Formula, Space group, Method, Result
La2Mg4RhAu, Amm2, r²SCAN, ρλ along the worst axis 39.5 ×10⁻¹⁶ Ω m²
Ca5 Pd2 Pt1, No. 140, r²SCAN, ρλ along the worst axis 35.9 ×10⁻¹⁶ Ω m²
C3 Ga3 Mn4 Y2, No. 5, r²SCAN, ρλ along the worst axis 80.3 ×10⁻¹⁶ Ω m²; current spin polarization 11 %
Au1 Ga1 Y1, No. 187, r²SCAN, ρλ along the worst axis 26.9 ×10⁻¹⁶ Ω m²